hybrid DFT (HSE06) gives the point defect Mn_Ti in anatase TiO2 (charge -1, spin 2, about D2d symmetry, nucleus: Ti with 6 O at 1.92 to 2.02 Å, 3.02 Å from the atom with the most spin, mean of 4 alike) (remark: not checked against measurements) a CQ(⁴⁷Ti) of -3.35 MHz and a nuclear quadrupole coupling asymmetry η of 0.82. r2SCAN on HSE06 geometries gives Ti on Al's site in wurtzite AlN [P63mc] (charge 0, spin 1/2, about Cs symmetry, nucleus: Ti with 4 N at 1.96 to 2.06 Å, part of the defect and with the most spin) (remark: not checked against measurements) a CQ(⁴⁷Ti) of 36.2 MHz. PBEsol on HSE06 geometries gives the V_O–Ti_Hf center in ferroelectric orthorhombic HfO2 (charge -2, spin 1, on the O site with 4 Hf at a mean 2.18 Å, about C1 symmetry, nucleus: Ti with 6 O at 2.19 to 2.36 Å, part of the defect and with the most spin) (remark: not checked against measurements; the electron may be partly the host's own) a CQ(⁴⁷Ti) of -27.3 MHz. r2SCAN on HSE06 geometries gives the point defect Cr_Ti in antiferrodistortive SrTiO3 (charge 0, spin 1, about C1 symmetry, nucleus: Ti with 6 O at 1.87 to 2.06 Å, 3.86 Å from the atom with the most spin, mean of 2 alike) (remark: not checked against measurements; some of the distortion may be the host's own) a CQ(⁴⁷Ti) of 4.02 MHz.